First-principles data

[r2SCAN+rVV10] tetragonal ScTcZr (I4mm): calculated band-gap energy = 0.00 eV